Calculated properties

When a neutral palladium vacancy (next to 2 Au, 2 Fe and 8 Pd) in Fe2Pd6Au (Fmmm) (27-atom cell) is calculated with r²SCAN, the density of electronic states g(E) within roughly 0.4 eV on either side of the Fermi level is 0.629 states/eV per atom, the spin polarisation near the Fermi level is -52.86 %, the cell spin magnetic moment is 25.45 Bohr magnetons and the largest on-site spin moment is 3.507 Bohr magnetons. We ran vdW-DF3-opt2 on the (010) surface of La3Ru2Cu4 (C2/m) (4.2 Å film) and found that its vacuum work function is 3.5 eV. We ran HSE on ordered Si0.5Sn0.5 (I2_13) (remark: doubtful: it includes the strain energy of another functional's geometry) and found that its formation energy is 0.4 eV per atom. We ran TASK on the (010) surface of Mg2Cd2S3Se (Cm) (8.2 Å film) and found that its electron affinity is 2.5 eV. When CdHgZnSe3 (Cm) is calculated with GGA-PBEsol, the bulk modulus B is 55 GPa. When Rh3Pb (Fmmm) is calculated with LDA (VWN), the density of electronic states g(E) within roughly 0.4 eV on either side of the Fermi level is 1.160 states/eV per atom. When a silicon dopant on a gallium site (site 2 of 2) in ordered Ga0.75Al0.25As (Pmm2) (1 in 12) is calculated with GGA-PBEsol (remark: doubtful), the energy of substitution is 1.4 eV. We ran GGA-PBEsol on a neutral titanium vacancy in TiTa2Mo3 (P4/mmm) (24-atom cell) and found that its density of electronic states g(E) within roughly 0.4 eV on either side of the Fermi level is 1.044 states/eV per atom. When a film, in (100) orientation, of SrCu2As2 (about 11 Å thick (on the ordered crystal's own axes), with Pd for the outermost Cu) is calculated with GGA-PBEsol, the vacuum work function is 4.1 eV. We ran N12-SX on Na2CdSTe (P3m1) and found that its calculated min. direct gap is 2.236 eV. When Ge substituting for Co in TiCo (Pm-3m) (1 in 16) is calculated with GGA-PBEsol (remark: doubtful), the density of electronic states g(E) within roughly 0.4 eV on either side of the Fermi level is 1.116 states/eV per atom, the spin polarisation near the Fermi level is 6.75 %, the cell spin magnetic moment is 9.599 Bohr magnetons and the largest on-site spin moment is 0.818 Bohr magnetons. We ran r²SCAN on Cu substituting for V in VIr3 (Pm-3m) (1 in 8) (remark: doubtful) and found that its energy of substitution is 2.4 eV.